{"formula": "SiGe", "sg": "Pm", "case": "neutral Ge interstitial, 32-atom cell", "xc": "PBEsol", "computed energy gap between occupied and unoccupied states [eV]": 0.000}
{"formula": "Ge", "sg": "P-3m1", "case": "In substituting for Ge, 1 in 36", "xc": "GFN1-xTB (tight binding)", "computed energy gap between occupied and unoccupied states [eV]": 0.000}